{"formula": "K2CaYbP2", "sg": "P-4m2", "xc": "r2SCAN+rVV10 shifted to the HSE06 gap", "theoretical absorption onset energy minus bandgap [eV]": 0.08, "photon energy hν at the 10 per micron onset of direct absorption [eV]": 1.92, "absorption coefficient at 589 nm from direct transitions [per μm]": 13, "η_max of an ideal 0.5 μm thick solar cell (direct transitions only) [%]": 27.8}
{"formula": "Ca2TaWO6", "sg": "P21/m", "xc": "r2SCAN+U shifted to the HSE06 gap", "theoretical absorption onset energy minus bandgap [eV]": 0.16, "photon energy hν at the 10 per micron onset of direct absorption [eV]": 1.94, "absorption coefficient at 589 nm from direct transitions [per μm]": 20, "η_max of an ideal 0.5 μm thick solar cell (direct transitions only) [%]": 23.9}
{"formula": "CaGdON", "sg": "P4/mmm", "xc": "r2SCAN shifted to the HSE06 gap", "theoretical absorption onset energy minus bandgap [eV]": 0.00, "photon energy hν at the 10 per micron onset of direct absorption [eV]": 2.41, "absorption coefficient at 589 nm from direct transitions [per μm]": 8.3, "η_max of an ideal 0.5 μm thick solar cell (direct transitions only) [%]": 25.9}
{"formula": "RaCr(AsO4)2", "sg": "C2/m", "xc": "r2SCAN+U shifted to the HSE06 gap", "theoretical absorption onset energy minus bandgap [eV]": 0.05, "photon energy hν at the 10 per micron onset of direct absorption [eV]": 2.99, "absorption coefficient at 589 nm from direct transitions [per μm]": 0.00, "η_max of an ideal 0.5 μm thick solar cell (direct transitions only) [%]": 11.7}
{"formula": "CsCuPaSe3", "sg": "Cmcm", "xc": "r2SCAN+rVV10 shifted to the HSE06 gap", "theoretical absorption onset energy minus bandgap [eV]": 0.08, "photon energy hν at the 10 per micron onset of direct absorption [eV]": 3.74, "absorption coefficient at 589 nm from direct transitions [per μm]": 0.00, "η_max of an ideal 0.5 μm thick solar cell (direct transitions only) [%]": 15.6}
{"formula": "SrAg2Se2", "sg": "P-3m1", "xc": "r2SCAN+rVV10 shifted to the HSE06 gap", "theoretical absorption onset energy minus bandgap [eV]": 0.05, "photon energy hν at the 10 per micron onset of direct absorption [eV]": 2.93, "absorption coefficient at 589 nm from direct transitions [per μm]": 5.4, "η_max of an ideal 0.5 μm thick solar cell (direct transitions only) [%]": 29.8}
{"formula": "Ca3GaN3", "sg": "P63/m", "xc": "r2SCAN shifted to the HSE06 gap", "theoretical absorption onset energy minus bandgap [eV]": 0.43, "photon energy hν at the 10 per micron onset of direct absorption [eV]": 3.05, "absorption coefficient at 589 nm from direct transitions [per μm]": 0.00, "η_max of an ideal 0.5 μm thick solar cell (direct transitions only) [%]": 13.1}
{"formula": "K2Pt(CN)4I2", "sg": "P21/c", "xc": "r2SCAN shifted to the HSE06 gap", "theoretical absorption onset energy minus bandgap [eV]": 0.62, "photon energy hν at the 10 per micron onset of direct absorption [eV]": 3.00, "absorption coefficient at 589 nm from direct transitions [per μm]": 0.00, "η_max of an ideal 0.5 μm thick solar cell (direct transitions only) [%]": 4.5}